Simulation summary

[r²SCAN] As1 Li4 Pd3 (I4/mmm, no. 139): formation energy = -0.53 eV per atom
[r²SCAN] InI3 (P21/c): formation energy = -0.62 eV per atom [measured: formation enthalpy = -56.1 kcal/mol, or -0.608 eV/atom (298 K)]
[r²SCAN] Sc3Hf3Os4Ir2 (P4/mmm): formation energy = -0.86 eV per atom
[r²SCAN+U] Cu2Pd3O8 (Cmmm): formation energy = -0.58 eV per atom
[GGA-PBEsol] Cu3AgP8 (P21): formation energy = -0.12 eV per atom
[r²SCAN+rVV10] K2Ge2O3 (R-3m): formation energy = -1.64 eV per atom
[r²SCAN+rVV10] Ga2 Sn1 Tc1 (Cmce, no. 64): formation energy = 0.04 eV per atom
[r²SCAN+U] Lu1 O6 Ta1 V2 (R3, no. 146): formation energy = -2.99 eV per atom
[r²SCAN+rVV10] Sr2TiTaO6 (Fm-3m): formation energy = -3.41 eV per atom
[r²SCAN] TiMo2C3 (P63/mmc): formation energy = -0.36 eV per atom
[r²SCAN] Co4 Pt5 (I4/mmm, no. 139): formation energy = -0.10 eV per atom
[r²SCAN] Cu1 Ni5 Zn3 (I4mm, no. 107): formation energy = -0.13 eV per atom
[r²SCAN+rVV10] Zr2Nb2C3Cl2 (P-3m1): formation energy = -1.23 eV per atom
[r²SCAN] titanium(IV) oxide (TiO2) (C2/m, no. 12): formation energy = -3.29 eV per atom [measured: TiO2 (rutile, P42/mnm): formation enthalpy = -220.1 kcal/mol]
[r²SCAN] Tm2Re3Os (P63/mmc): formation energy = -0.36 eV per atom
[optB86b-vdW] B2 N2 Sc1 Zr2 (R-3m, no. 166): formation energy = -1.65 eV per atom
[r²SCAN] Be2BN (R-3m): formation energy = -0.68 eV per atom
[r²SCAN+rVV10] Cu3GeS4 (P-43m): formation energy = -0.17 eV per atom
[r²SCAN] C5 Mo2 Sc2 Zr1 (R3m, no. 160): formation energy = -0.52 eV per atom
[r²SCAN] lithium superoxide (LiO2) (Cccm, no. 66): formation energy = -0.94 eV per atom
[r²SCAN] As1 O7 P2 Rb1 (C2, no. 5): formation energy = -2.08 eV per atom
[r²SCAN] HgPdPt2S4 (P42/mmc): formation energy = -0.37 eV per atom
[r²SCAN] La4 O13 Ra1 Si3 (P6_3, no. 173): formation energy = -3.51 eV per atom
[r²SCAN+rVV10] C2 Cl2 Mo1 Nb2 (R-3m, no. 166): formation energy = -0.74 eV per atom
[r²SCAN+rVV10] Cu1 Ga1 Ge2 P4 (P-42m, no. 111): formation energy = -0.23 eV per atom
[r²SCAN] C4 Mo1 Ti3 (I4/mmm, no. 139): formation energy = -0.77 eV per atom
[HSE] ordered In0.8Ga0.2P (I-4m2, no. 119): formation energy = -0.36 eV per atom
[r²SCAN] ordered Ga0.5Al0.5F3 (C2/m, no. 12): formation energy = -3.37 eV per atom
[r²SCAN+rVV10] LiTaFeGe (F-43m): formation energy = -0.19 eV per atom
[r²SCAN] Ca3 Ge1 Te4 (R-3m, no. 166): formation energy = -1.40 eV per atom
[GGA-PBEsol] Al3 La4 (P6/mmm, no. 191): formation energy = -0.28 eV per atom
[r²SCAN] Br1 I1 Pd1 (P4_2/n, no. 86): formation energy = -0.33 eV per atom